Calculations on Be2SnSiP4 (space group I-4) with r2SCAN's bands fitted to HSE06's (with spin-orbit coupling) yield an electronic band gap used (HSE06 hybrid functional, spin-orbit effects included) of 1.60 eV.
Calculations on CaCd2O3 (space group Immm) with r2SCAN's bands fitted to HSE06's (with spin-orbit coupling) yield an electronic band gap used (HSE06 hybrid functional, spin-orbit effects included) of 2.10 eV.
Calculations on GaAlSb2 (space group P-4m2, no. 115) with r2SCAN's bands fitted to HSE06's (with spin-orbit coupling) yield an electronic band gap used (HSE06 hybrid functional, spin-orbit effects included) of 0.86 eV.
With r2SCAN's bands fitted to HSE06's (with spin-orbit coupling), we obtain for HgAlSbTe (space group R3m, no. 160) an electronic band gap used (HSE06 hybrid functional, spin-orbit effects included) of 0.68 eV.
Calculations on Rb4P2Se9 (space group C2/c, no. 15) with r2SCAN's bands fitted to HSE06's (with spin-orbit coupling) yield an electronic band gap used (HSE06 hybrid functional, spin-orbit effects included) of 2.37 eV.
Calculations on GeAsSe (space group Pnna, no. 52) with r2SCAN's bands fitted to HSE06's (with spin-orbit coupling) yield an electronic band gap used (HSE06 hybrid functional, spin-orbit effects included) of 1.94 eV.
With r2SCAN's bands fitted to HSE06's (with spin-orbit coupling), we obtain for LuSnSbO6 (space group P312) an electronic band gap used (HSE06 hybrid functional, spin-orbit effects included) of 4.74 eV.
Calculations on WTe2 (space group R3m, no. 160) with r2SCAN's bands fitted to HSE06's (with spin-orbit coupling) yield an electronic band gap used (HSE06 hybrid functional, spin-orbit effects included) of 0.83 eV.
Calculations on GeTe2 (space group I-42d, no. 122) with r2SCAN's bands fitted to HSE06's (with spin-orbit coupling) yield an electronic band gap used (HSE06 hybrid functional, spin-orbit effects included) of 0.61 eV.
With r2SCAN's bands fitted to HSE06's (with spin-orbit coupling), we obtain for In2Te2S (space group Imm2) an electronic band gap used (HSE06 hybrid functional, spin-orbit effects included) of 1.63 eV.
Calculations on CuGaSeS (space group I2_12_12_1, no. 24) with r2SCAN's bands fitted to HSE06's (with spin-orbit coupling) yield an electronic band gap used (HSE06 hybrid functional, spin-orbit effects included) of 1.72 eV.
With r2SCAN's bands fitted to HSE06's (with spin-orbit coupling), we obtain for Al2TeSe4 (space group I4/m) an electronic band gap used (HSE06 hybrid functional, spin-orbit effects included) of 2.09 eV.
With r2SCAN's bands fitted to HSE06's (with spin-orbit coupling), we obtain for TlTeI3 (space group P1) an electronic band gap used (HSE06 hybrid functional, spin-orbit effects included) of 1.76 eV.
Calculations on Cu2ZnSiTe2Se2 (space group C2, no. 5) (temperature: 600, bands: hse06, carriers: electrons, doping: 19) with r2SCAN's bands fitted to HSE06's (with spin-orbit coupling) yield an electronic band gap used (HSE06 hybrid functional, spin-orbit effects included) of 1.36 eV.
Calculations on Cu2CdGeTe2S2 (space group C2, no. 5) with r2SCAN's bands fitted to HSE06's (with spin-orbit coupling) yield an electronic band gap used (HSE06 hybrid functional, spin-orbit effects included) of 0.97 eV.
Calculations on Nb2Ni3Se8 (space group Pbam) (temperature: 300, bands: hse06, carriers: electrons, doping: 19) with r2SCAN's bands fitted to HSE06's (with spin-orbit coupling) yield an electronic band gap used (HSE06 hybrid functional, spin-orbit effects included) of 0.62 eV.
With r2SCAN's bands fitted to HSE06's (with spin-orbit coupling), we obtain for columbite-type CdV2O6 an electronic band gap used (HSE06 hybrid functional, spin-orbit effects included) of 3.69 eV.
With r2SCAN's bands fitted to HSE06's (with spin-orbit coupling), we obtain for cubic AlSb an electronic band gap used (HSE06 hybrid functional, spin-orbit effects included) of 1.56 eV.
With r2SCAN's bands fitted to HSE06's (with spin-orbit coupling), we obtain for BaAgP (space group P6_3/mmc, no. 194) an electronic band gap used (HSE06 hybrid functional, spin-orbit effects included) of 0.74 eV.
Calculations on wurtzite-derived Mg2SbN3 with r2SCAN's bands fitted to HSE06's (with spin-orbit coupling) yield an electronic band gap used (HSE06 hybrid functional, spin-orbit effects included) of 2.77 eV.
Calculations on Cu4HfSe4 (space group P-43m, no. 215) (temperature: 600, bands: hse06, carriers: electrons, doping: 19) with r2SCAN's bands fitted to HSE06's (with spin-orbit coupling) yield an electronic band gap used (HSE06 hybrid functional, spin-orbit effects included) of 2.42 eV.
With r2SCAN's bands fitted to HSE06's (with spin-orbit coupling), we obtain for TlLaTe4 (space group P4/nbm, no. 125) an electronic band gap used (HSE06 hybrid functional, spin-orbit effects included) of 0.72 eV.
With r2SCAN's bands fitted to HSE06's (with spin-orbit coupling), we obtain for Cs2Te3 (space group Cmc21) an electronic band gap used (HSE06 hybrid functional, spin-orbit effects included) of 1.08 eV.
Calculations on Sr3TaSb3O (space group Pnma, no. 62) with r2SCAN's bands fitted to HSE06's (with spin-orbit coupling) yield an electronic band gap used (HSE06 hybrid functional, spin-orbit effects included) of 1.29 eV.
With r2SCAN's bands fitted to HSE06's (with spin-orbit coupling), we obtain for Ag2HgGeS4 (space group Pc) an electronic band gap used (HSE06 hybrid functional, spin-orbit effects included) of 1.54 eV.